Calculations on a Pb-for-As substitution (PbAs) in orthorhombic SrPd2SnAs (Cmme) (sublattice concentration 1/6) with DFT (PBEsol) yield a D(E) averaged from about 0.4 eV below to about 0.4 eV above EF of 0.498 states/eV per atom. With HSE06 hybrid DFT, we obtain for a Si-for-O substitution (SiO) (site 3 of 3) in hexagonal SrTa4O11 (P6_322) (sublattice concentration 1/22) a cell parameter a of 6.240 Å, a lattice parameter c of 12.38 Å, a mean distance between the dopant and its 2 nearest neighbours of 2.176 Å and a change in average atomic volume of 1.359 %.